Crystal  Space group  Method  E_inv (G0W0, negative for inverted bands) [eV]  Energy margin of the topological classification (G0W0) [eV]
Ga2Te5 (digallium pentatelluride)  No. 87  G0W0 from HSE06 with spin-orbit coupling  2.14  2.14
Ge2SiAs3  C2/m  G0W0 from HSE06 with spin-orbit coupling  1.69  1.69
rhombohedral bismuth triselenide  -  G0W0 from HSE06 with spin-orbit coupling  0.31  0.31
Al4Sb3As  P-43m  G0W0 from HSE06 with spin-orbit coupling  1.73  1.73
strontium gallium arsenide Sr3Ga2As4  No. 15  G0W0 from HSE06 with spin-orbit coupling  1.89  1.89
As3Se2S  No. 164  G0W0 from HSE06 with spin-orbit coupling  -0.06  0.06
Ga4Sb3As  I-42m  G0W0 from HSE06 with spin-orbit coupling  0.81  0.81
In2GeTe  No. 122  G0W0 from HSE06 with spin-orbit coupling  0.49  0.49
mercury tin arsenide HgSnAs2  No. 122  G0W0 from HSE06 with spin-orbit coupling  -0.63  0.10
gallium bismuth arsenide Ga8BiAs7  No. 216  G0W0 from HSE06 with spin-orbit coupling  0.51  0.51